Computed values

formula	functional	free energy of segregation to grain boundaries [eV]	segregation energy at the deepest site [eV]	volume added per dissolved atom [Å³]
Ni in Au at 550 K	r2SCAN	-0.138	0.011	-6.480
Cl dissolved in Pd at 550 K	r2SCAN	-0.849	-1.188	4.387
Li in W at 700 K	r2SCAN	-0.750	-1.139	-2.946
Rh in Al at 900 K	r2SCAN	-0.509	-0.704	-6.875